DD-RSH-CAM run on Dy₂O₃ in Ia3̄, point defect Ta_Dy, on the 24d site with 6 O neighbours at a mean 2.28 Å finished: d_NN(Ta–O) at q = +2 = 1.96 Å, Δr(Ta) from the lattice site, q = +2 = 0.02 Å, d_NN(Ta–O) at q = +1 = 1.99 Å, Δr(Ta) from the lattice site, q = +1 = 0.04 Å, d_NN(Ta–O) at q = 0 = 1.95 Å, Δr(Ta) from the lattice site, q = 0 = 0.54 Å
HSE run on HfZrO₄ in Cmmm, point defect Ta_Zr (remark: this charge state isn't settled) finished: d_NN(Ta–O) at q = 0 = 2.02 Å, Δr(Ta) from the lattice site, q = 0 = 0.00 Å, d_NN(Ta–O) at q = -2 = 1.99 Å, Δr(Ta) from the lattice site, q = -2 = 0.23 Å, d_NN(Ta–O) at q = -3 = 1.99 Å, Δr(Ta) from the lattice site, q = -3 = 0.26 Å
r²SCAN run on rhombohedral YOF in R-3m, Ta on Y's site finished: d_NN(Ta–O) at q = +2 = 1.90 Å, Δr(Ta) from the lattice site, q = +2 = 0.20 Å, d_NN(Ta–O) at q = +1 = 1.96 Å, Δr(Ta) from the lattice site, q = +1 = 0.20 Å, d_NN(Ta–O) at q = 0 = 2.15 Å, Δr(Ta) from the lattice site, q = 0 = 0.06 Å
HSE run on ZnInGaO₄ in R3m, point defect Taᵢ (remark: the guest may have taken a host atom's site; this charge state isn't settled) finished: d_NN(Ta–O) at q = +5 = 1.93 Å